Simulation summary

VInF₃ (Pm3̄m) by LDA → magnetization M 0.00 Bohr magnetons per atom
Ba2NbMoO6 (Fm-3m) by WC (remark: not the ground state) → magnetization M 0.02 Bohr magnetons per atom
Sn₂VSe₅S (Cm) by LDA → magnetization M 0.09 Bohr magnetons per atom
Mn₃SnN (Cmcm) by PBEsol → magnetization M 1.19 Bohr magnetons per atom; vs experiment: Mn3SnN (perovskite, Pm-3m): saturation moment per atom = 0.396 μB (ferromagnetic, per Mn atom)
MnCo2In (Fm-3m) by PBEsol → magnetization M 1.08 Bohr magnetons per atom
TaCo₄Au (F4̄3m), spins ferromagnetic by PBEsol (remark: doubtful) → magnetization M 0.46 Bohr magnetons per atom
manganese monoselenide (P6₃/mmc) by LDA → magnetization M 0.00 Bohr magnetons per atom
Zr₂CoAs₂ (P6₃/mmc) by v2-sregTM → magnetization M 0.15 Bohr magnetons per atom
Co₃Pt₄Cu₅ (P3m1), +1.5% uniaxial strain along [11-20], other dimensions held by HSE06 → magnetization M 0.56 Bohr magnetons per atom
ZnCoS2 (P-4m2) by LDA → magnetization M 0.00 Bohr magnetons per atom
Sr₂CuF₆ (Cmce), -0.5% uniaxial strain along [100] by HSE06 → magnetization M 0.11 Bohr magnetons per atom
Sc₃Ag₃VTe₈ (R3̄m), at 3 GPa by r2SCAN → magnetization M 0.11 Bohr magnetons per atom
FeRu₂ (P2₁/m) by PBEsol → magnetization M 0.00 Bohr magnetons per atom
Ca₂HfFeO₆ (Fm3̄m), on the lattice of Ba2HfFeO6 by PBEsol → magnetization M 0.20 Bohr magnetons per atom
Hf2TaV3C4 (P-3m1) by WC → magnetization M 0.20 Bohr magnetons per atom
TmMn₂Ge₂ (I4/mmm), -1.5% biaxial strain in the (110) plane by HSE03 → magnetization M 1.82 Bohr magnetons per atom